formula & symmetry & observed & method & ΔE$_{f}$ [eV per atom] \\
\hline
Ce2Ta3Nb3S12 & P-62m & - & r2SCAN & -1.61 \\
Hg$_{2}$Ta$_{3}$Se$_{6}$ & P3m1, no. 156 & - & r2SCAN+rVV10 & -0.75 \\
Sr4As2O & I4/mmm & - & r2SCANh & -1.87 \\
LiHoMgWN$_{4}$ & P2$_{1}$/c, no. 14 & - & r2SCAN & -1.17 \\
Y2O2(O2) & C2/m & - & r2SCAN+rVV10 & -3.30 \\
Bi2Se2S & R-3m & - & HSE06+D3 & -0.42 \\
VW$_{3}$ & Fm$\bar{3}$m, no. 225 & - & r2SCAN & -0.09 \\
DyGa & Cmcm & - & r2SCAN & -0.75 \\
BeTaN$_{2}$ & P6$_{3}$mc, no. 186 & - & r2SCAN & -1.11 \\
LiNb$_{2}$O$_{4}$ & Pnnm, no. 58 & - & r2SCAN & -2.58 \\
LiInS$_{2}$ & P3m1, no. 156 & - & r2SCAN & -1.08 \\
Te$_{3}$Se & P3m1, no. 156 & - & r2SCAN+rVV10 & 0.05 \\
Pr$_{2}$RuZn$_{4}$ & P4/nmm, no. 129 & - & r2SCAN & -0.36 \\
VSi$_{2}$ & Ccce, no. 68 & VSi2 (P6222): formation enthalpy = -125.52 kJ/mol (298 K) & r2SCAN & -0.45 \\
Ca$_{2}$Zr$_{3}$O$_{8}$ & C2/m, no. 12 & - & r2SCAN0 & -3.63 \\
BaGa2O4 & P63 & - & r2SCAN & -2.45 \\
CuTiO3 & P1 & - & r2SCAN+U & -2.22 \\
HgCdSe$_{2}$ & P$\bar{4}$m2, no. 115 & - & r2SCAN+rVV10 & -0.47 \\
BaSiI & I$\bar{4}$2m, no. 121 & - & r2SCAN & -1.23 \\
YScO$_{2}$S & P3m1, no. 156 & - & r2SCAN & -3.39 \\
Nb2VO3 & P4/mmm & - & r2SCAN+U & -2.14 \\
VWReSe3S3 & P63 & - & r2SCAN+rVV10 & -0.78 \\
HgSO$_{4}$ & Cmcm, no. 63 & HgSO4 (Pmn21): formation enthalpy = -704.17 kJ/mol (298 K) & HSE06 & -1.06 \\
Ag$_{3}$Zn$_{4}$Ga & P$\bar{6}$m2, no. 187 & - & r2SCAN & 0.00 \\
CrAlB & Cmcm, no. 63 & - & r2SCAN & -0.33 \\
OsRh$_{3}$Be$_{16}$Al$_{4}$ & P3m1, no. 156 & - & r2SCAN & -0.54 \\
Ca3Ta4Nb2O12 & Cmm2 & - & r2SCAN & -2.91 \\
U$_{4}$PdGa$_{12}$ & Im$\bar{3}$m, no. 229 & - & r2SCAN & -0.48 \\
ZnIn$_{2}$Ga$_{2}$O$_{7}$ & P6$_{3}$mc, no. 186 & - & PBEsol & -1.74 \\
ZnBe$_{2}$Te$_{3}$ & Cmc2$_{1}$, no. 36 & - & HSE06 & -0.53 \\
Rb$_{2}$CuPd$_{2}$S$_{4}$ & Fmmm, no. 69 & - & r2SCAN+rVV10 & -0.78 \\
PdPtF$_{6}$ & R$\bar{3}$, no. 148 & - & r2SCAN & -1.52 \\